ScNb₂B₄ in Immm by PBEsol => calculated E_g 0.00 eV
NbW2MoTe8 in P3m1, neutral Nb-on-Te antisite (site 4 of 8), 36-atom cell, from the pure elements by rVV10 => E_form 2.79 eV
BeCu2I4 in I-42m, neutral I interstitial, 35-atom cell, from the pure elements by PBEsol (remark: doubtful) => E_form 1.99 eV
Sc₃Cu₂Ga₃ in Cmcm, Sn replacing Ga (10-fold site), 1 in every 18 substituted by LDA (remark: doubtful: it includes the strain energy of another functional's geometry) => substitutional energy 0.30 eV